{"compound": "pristine (10-10)-oriented slab of wurtzite-phase ZnO", "system": "surface O atom (bonded to H and 3 Zn; donating an H bond to S; 0.1 Å below the adsorbate-free surface's top heavy atom) beside reacted EtSH (split into C2H5S (on Zn) and H (on O)), coverage 0.75 × 10¹⁴ cm⁻²", "method": "r²SCAN ΔSCF on r²SCAN+rVV10 geometries", "remark": "its lab check passed, but had no case like this; other products may be lower", "O 1s BE (vs. E_vac of the adsorbate-free surface, one-point calibration to experiment) [eV]": 536.92, "O 1s BE shift from the substrate signal [eV]": 1.45, "initial-state part of BE(O 1s) − BE(substrate O 1s) [eV]": 0.85, "screening component of the substrate-referenced oxygen 1s binding-energy shift [eV]": 0.60}
{"compound": "hydroxylated α-Al2O3(0001) termination with 15.3 μ-OH/nm²", "system": "O atom (in Cl2OV; bonded to V; accepting an H bond from O) of the adsorbed product of the step O-H* + VOCl3 → O-VOCl2* + HCl, coverage 0.73 × 10¹⁴ cm⁻²", "method": "HSE06 ΔSCF on r²SCAN+rVV10 geometries", "remark": "its lab check passed, but had no case like this; the product may have lower forms; less sure, as electrons probably drifted into a level that the hole pulls down", "O 1s BE (vs. E_vac of the adsorbate-free surface, one-point calibration to experiment) [eV]": 535.13, "O 1s BE shift from the substrate signal [eV]": 0.97}
{"compound": "clean m-HfO2(-111)", "system": "O atom (bonded to C and Si) of intact adsorbed Si(OEt)4, coverage 0.76 × 10¹⁴ cm⁻²", "method": "HSE06 ΔSCF on r²SCAN+rVV10 geometries", "remark": "its lab check passed, but had no case like this", "O 1s BE (vs. E_vac of the adsorbate-free surface, one-point calibration to experiment) [eV]": 537.33, "O 1s BE shift from the substrate signal [eV]": 1.85}
{"compound": "amorphous SiO2 with 2.1 OSiMe3 and 2.1 OH per nm²", "system": "O atom (in O2; bonded to O, and to Si of the surface) of reacted O2 (turned into CH3O2 (with CH3 from the slab, on Si)), coverage 0.69 per nm²", "method": "HSE06 ΔSCF on r²SCAN+rVV10 geometries", "remark": "its lab check passed, but had no case like this; one small patch, and a learned potential made the glass; the surface is metastable, as it has a lower form; other products may be lower", "O 1s BE (vs. E_vac of the adsorbate-free surface, one-point calibration to experiment) [eV]": 537.70, "O 1s BE shift from the substrate signal [eV]": 0.16}